* TiZrHfN3 (010) (Imm2), 4.4 Å slab: r2SCAN+SOC electronic density of states near the Fermi level (within about 0.2 eV) 0.510 states/eV per atom
* Al2PtCo (110) (P4/mmm), 6.4 Å slab: r²SCAN electronic density of states near the Fermi level (within about 0.2 eV) 0.388 states/eV per atom, spin polarization near EF -10.61 %, maximum atom-resolved spin moment 1.129 μB
* SnGe2STe2 (Cm): WC (remark: doubtful: it includes the strain energy of another functional's geometry) heat of formation -0.23 eV atom⁻¹
* M'-yttrium orthotantalate (010), 10.8 Å slab: GGA-PBE VBM depth below vacuum 7.66 eV
* YLaCl6 (P-6): PET-OMAD-S+D3(BJ) (machine-learned potential) heat of formation -2.27 eV atom⁻¹
* ordered Ge0.4Si0.6 (C2/m), neutral Ge monovacancy (next to 4 Ge), periodic cell with 30 atoms: r²SCAN average nearest-neighbor outward relaxation at the defect site -0.368 angstrom, displacement d_max of the most displaced host atom 0.392 angstrom
* NaLiNb2O6 (R3), neutral Na interstitial, 40-atom cell: GGA-PBE displacement d_max of the most displaced host atom 0.544 angstrom
* Al5Mn2 (P4/mbm): GGA-PBE cell parameter a 8.789 angstrom, c-axis length 2.697 angstrom
* ordered Sc0.2In0.2Ga0.2Al0.4N (Cm): PET-OMat-S (machine-learned potential) transverse acoustic velocity vT in polycrystalline form 4.066 km s⁻¹, elastic-constant Debye temperature TD 579.9 K
* γ-magnesium silver antimonide, substitutional S impurity at the Sb site, 1 of 8 replaced: r²SCAN electronic density of states near the Fermi level (within about 0.4 eV) 0.147 states/eV per atom
* rock-salt sodium hydride: r2SCAN+D3(BJ) longitudinal sound velocity vl (polycrystalline) 6.218 km s⁻¹, transverse acoustic velocity vT in polycrystalline form 3.974 km s⁻¹, elastic-constant Debye temperature TD 547.8 K
* IrTiSi2 (001) (P21/m), 12.0 Å slab: WC vacuum work function 4.92 eV
* indium monoarsenide (InAs), neutral As on the In site, periodic cell with 32 atoms: GGA-PBEsol average nearest-neighbor outward relaxation at the defect site -0.026 angstrom, displacement d_max of the most displaced host atom 0.026 angstrom
* ordered ReSi0.5Ge0.5 (P21): PET-OMAD-S (machine-learned potential) (remark: without LO-TO splitting) highest-frequency Γ mode without LO–TO splitting 440 cm^-1
* In3PAs2 (I-4m2), (100) surface, 8.5 Å film: HSE06 VBM depth below vacuum 5.38 eV
* Al4Co3 (C2/m): GGA-PBE (remark: doubtful: it includes the strain energy of another functional's geometry) heat of formation -0.19 eV atom⁻¹